β-Zn2V2O7 in C2/m
functional: G0W0 from r2SCAN
quasi-particle gap from single-shot GW: 3.66 eV

P6/mmm TaB2(10-11) on Pnma MgB4(100)
functional: r2SCAN+rVV10 with HSE06 band edges
remark: this method failed a lab check: a barrier's change between two metals on one substrate
Schottky barrier Φ_n: 0.984 eV
Schottky barrier Φ_p: -0.310 eV

intermetallic Hf2OsZn in P4/mmm, tetragonal
functional: DFT-r2SCAN
modulus of rigidity (G): 93 GPa
E-modulus: 237 GPa

MnV3N4 in Pm-3m
functional: DFT-r2SCAN
remark: the magnetic order is undecided
total magnetic moment per atom: 0.00 μB per atom

cubic CdS(110)/orthorhombic BaTiO3(010) junction
functional: r2SCAN+rVV10
W_sep: 1.17 J m⁻²
smallest cross-interface atomic separation: 2.55 Å
interface dipole: 1.03 eV

tetragonal BaHBr(001)/cubic Si(100) junction, lattice match 2
functional: r2SCAN+rVV10
smallest cross-interface atomic separation: 2.67 Å
interface dipole: -0.603 eV

hexagonal V2AlC(0001)/orthorhombic Ta3N5(110) junction
functional: r2SCAN+rVV10
remark: this method failed a lab check: work of separation
W_sep: 3.36 J m⁻²

hexagonal Co(0001)/cubic GaP(111)A junction, lattice match 2
functional: r2SCAN+rVV10
smallest cross-interface atomic separation: 2.26 Å
interface dipole: 0.451 eV

cubic AlAs(100)/cubic BN(100) heterostructure, lattice match 2
functional: r2SCAN+rVV10 with HSE06 band edges
hole barrier from AlAs into BN: 2.17 eV
electron barrier from BN into AlAs: -1.64 eV

P42/mnm IrO2(110) on P42/mnm MgF2(110)
functional: r2SCAN+rVV10
smallest cross-interface atomic separation: 2.01 Å
interface dipole: 0.0358 eV

tetragonal Ni2B(101)/cubic CaO(100) junction
functional: r2SCAN+rVV10
smallest cross-interface atomic separation: 2.04 Å
interface dipole: 2.87 eV

Pm-3m KTaO3(110) on F-43m ZnSe(110)
functional: r2SCAN+rVV10
W_sep: 0.869 J m⁻²
smallest cross-interface atomic separation: 2.05 Å
interface dipole: -1.93 eV